Calculated properties

Compound, Functional, Remark, ΔEel for the reaction [eV], Reaction free energy at 200 °C with each gas at 1 bar [eV], Reaction free energy at 300 °C with each gas at 1 bar [eV], Reaction free energy at 400 °C with each gas at 1 bar [eV]
reaction 3 Al(CH3CH(CH2)CH3)3(g) + RhF6(g) → RhAl(s) + 2 AlF3(g) + 9 CH3C(CH2)CH3(g) + 9/2 H2(g), optB88-vdW//rev-vdW-DF2, "this method missed its lab check, putting depositions too far uphill", -10.54, -20.02, -21.72, -23.42